Computed values

r2SCAN with HSE06 band edges predicts that Si on O's site in tetragonal BaTiO3 in P4mm (on the 1b site with 2 Ti neighbours at a mean 2.05 Å, in the growth that favours it most, with chemical potentials relative to the elements of -0.73 eV for Si and -5.08 eV for O) (remark: the perfect host is probably unstable at 0 K; a lower state may be missing; an unsure finite-size correction; not checked against measurements) has a formation energy E_f of the defect with charge +6 for a Fermi level at the top of the valence band of -12.77 eV and an E_form (EF at midgap) of -2.85 eV.
HSE06 on r2SCAN+rVV10 geometries gives ZrO2 + 6.25 at.% K (cation basis), orthorhombic Pbca, antipolar, with 4.69% of O sites empty to balance the dopant charge (stress-free, one quasi-random Zr30K2O61 cell) (remark: not checked against measurements; a more distorted form of the stress-free polar phase is lower) an offset of the highest occupied level from that of the polar Pca2_1 phase, aligned at the anions of -0.08 eV and a CBM relative to the polar Pca21 phase's CBM, anion-aligned of 0.06 eV.